DFT results

crystal  case  functional  remark  result
polar orthorhombic (Pca21) ZrO$_2$ with Al on 6.25% of the cation sites and compensating vacancies on 1.56% of the O sites  (001) film at -3% biaxial strain, one quasi-random Zr30Al2O63 cell, uniform polarization reversal through the tetragonal structure  r2SCAN+rVV10  this method missed its lab check; real films switch at far lower fields  intrinsic coercive field from the maximum slope of the switching path, forward 10.0 MV/cm; homogeneous-switching coercive field from the path's steepest slope, backward 7.9 MV/cm
gas-phase electron–POBr$_2$ collision process yielding the PBr$_2$⁺ fragment ion, a neutral O atom and 2 free electrons  -  B2GP-PLYP-D3(BJ)//ωB97X-D3(BJ)  not checked against measurements  thermochemical threshold E$_{th}$(0 K) 13.19 eV
N_S (inner site) in free-standing monolayer TiS$_3$  -  r2SCAN+rVV10 + spin-orbit coupling  such values missed their lab check  E(+1/0) - E$_{VBM}$ -0.35 eV; E$_{CBM}$ - E(+1/0) 0.87 eV; (+1/0) transition level referenced to vacuum -5.93 eV; E(0/-1) - E$_{VBM}$ 0.46 eV; E$_{CBM}$ - E(0/-1) 0.05 eV; (0/-1) transition level referenced to vacuum -5.12 eV
the gas-phase reaction SiMe3F → SiMe3 + F  -  ωB97M(2)//PBE0-D3(BJ)  -  reaction enthalpy for bond cleavage at 298 K 666.1 kJ mol⁻¹
added Cu atom in a-La$_2$O$_3$  charge +1, mean over cells' lowest sites  r²SCAN  this method missed its lab check; a learned potential made the glass  nearest-neighbor distance of Cu 1.79 Å
amorphous InGaZnO$_4$ (a-InGaZnO$_4$)  Zn atom (bonded to 4 O; 3.32 Å from the defect) at an O vacancy (charge +2; the missing O was bonded to 1 In and 3 Zn; nearest metals Zn at 2.0 Å, In at 2.2 Å, Zn at 2.4 Å, Zn at 2.7 Å and Zn at 3.3 Å)  LAK on r2SCAN geometries  such values missed their lab check; a learned potential made the glass; includes a lasting rearrangement of the glass; the sign means little, as η is near 1  ⁶⁷Zn C_Q 29.5 MHz
perovskite-type CaTiO$_3$  (001) film at +2% biaxial strain, space group Pmn21, pseudocubic axes a ≤ b  r2SCAN+rVV10  not checked against measurements  mean Ti polar displacement along the a axis 0.094 Å; site-averaged Ti polar displacement δ$_b$ 0.094 Å; average polar displacement of Ti along c 0.000 Å
CCO* dissociation into CO* and C* on Ru(0001)  -  r2SCAN+rVV10//rev-vdW-DF2  not checked against measurements  reaction energy with each species adsorbed separately -0.81 eV